{"formula": "tetragonal As4CdGa2Ge", "sg": "I-42m", "case": "(103) slab", "xc": "r2SCAN+rVV10", "γ_surf [J m-2]": 0.81}
{"formula": "Zn3V2O8", "sg": "Cmce", "case": "(131) surface", "xc": "r2SCAN", "γ_surf [J m-2]": 0.69}
{"formula": "Suzuki phase Br8Li6Mg", "case": "(100) slab", "xc": "r2SCAN", "γ_surf [J m-2]": 0.17}
{"formula": "orthorhombic calcium niobium oxide (CaNb2O6)", "sg": "Pbcn", "case": "(310) slab", "xc": "PBEsol", "γ_surf [J m-2]": 0.99}